Computed values

BaSi₂O₂N₂ (Cmc2₁)
functional: HSE06 with spin-orbit coupling
excess of the least direct gap over the band gap by HSE06 with spin-orbit coupling: 0.04 eV
narrowing of HSE06's band gap by spin-orbit coupling: 0.00 eV

Tl₃IBr₂ (P4/mmm)
functional: HSE06 with spin-orbit coupling
excess of the least direct gap over the band gap by HSE06 with spin-orbit coupling: 0.64 eV
narrowing of HSE06's band gap by spin-orbit coupling: 0.91 eV